Computed values

PBEsol gives AlAsGaSb (Pmm2) (remark: without LO-TO splitting) a top optical phonon of 343 cm⁻¹.

PBE gives ErFeC4 (I4/mmm) an energy of formation of 0.63 eV per atom.

GW (G0W0@PBE) gives Al2AsSb (P-4m2) ((001) biaxial strain, ε = +3%) a computed smallest direct gap of 1.131 eV.

MACE-MPA-0 (machine-learned potential) gives Pb3Se2Te (C2/c) an energy of formation of -0.51 eV per atom.

SevenNet-0 (machine-learned potential) gives HfNbTi2O8 (Pmmm) an energy of formation of -3.02 eV per atom.

Measurements on GaSb (F-43m) find a formation enthalpy of -41.86 kJ/mol (298 K). LDA predicts that gallium antimonide (P63/mmc) has an energy of formation of 0.04 eV per atom.

GFN1-xTB (tight binding) predicts that Ga3PAs2 (Imm2) (on the lattice of In3PAs2) (remark: without LO-TO splitting) has a top optical phonon of 236 cm⁻¹.

PBEsol gives Al2Ni (P-3m1) (-2.4% strain applied along the [0001] axis) a density of states within about 0.2 eV of the Fermi level of 0.405 states/eV per atom, an energy relative to the unstrained cell of 7.011 meV/atom and a uniaxial stress, positive in tension of -6.849 GPa.

PBE gives In2Al3N5 (R-3m) (remark: doubtful) a mean electron mass of 0.20 electron masses.

CHGNet 0.3.0 (machine-learned potential) predicts that PdFe (P4/mmm) (on the lattice of NiFe) has an elastic constant C44 of 155.4 GPa, a Poisson's ratio (Hill average) of 0.419, a longitudinal speed of sound in a polycrystal of 7.039 km/s, a transverse speed of sound in a polycrystal of 2.634 km/s and an elastic Debye temperature of 397.9 K.

PBE predicts that LiFeO2 (P63mc) (+1.5% biaxial strain in the (0001) plane) (remark: not the ground state) has a strain normal to the (0001) plane of -0.387 %.

PBEsol predicts that BrCsGeI2 (P4/mmm) has a volume of 38.0 Å³ per atom.